DFT results

Na3BrI2 (I4/mmm) by HSE06 => calculated energy gap 4.74 eV
ordered Hf0.25Zr0.75Cl2 (R3m) by HSE06+D3 => calculated energy gap 1.43 eV
Ca3NAs (P6_3/mmc) by r2SCAN+D4+SOC => calculated energy gap 1.01 eV
BeZn4Te5 (I-4m2) by PBEsol0+SOC => calculated energy gap 2.81 eV
Ag2CO3 (P2_1/m), at 5 GPa by LAK => calculated energy gap 1.06 eV; vs measured: Ag2CO3 (monoclinic, P21/m) at ambient pressure: band gap = 2.5 eV
LaY4Cu (P4/mmm) by HSEsol+SOC => calculated energy gap 0.00 eV
Si5C (P3m1), on the lattice of Ge5C by vdW-DF => calculated energy gap 0.00 eV
VFeF6 (R-3) by r2SCAN (remark: doubtful: the run may have ended in a false, metastable or unconverged electronic or spin state) => calculated energy gap 0.00 eV
Pb6Bi3IBr2 (C2/m) by HSE06 => calculated energy gap 0.00 eV
SrN3Cl (P2_1/m) by DD-r2SCANH => calculated energy gap 7.16 eV
MgCdHg4Te6 (P3m1) by MN15 => calculated energy gap 1.27 eV
FeCu4S4 (I-42m), at 4.5 GPa by HSE06 => calculated energy gap 0.00 eV